{"formula": "PHF4", "sg": "P21/c", "xc": "the Bethe-Salpeter equation for an X-ray absorption spectrum (on r²SCAN's bands)", "BSE-calculated cross-section σ at the first peak of the phosphorus K-edge NEXAFS spectrum [Mb]": 0.57}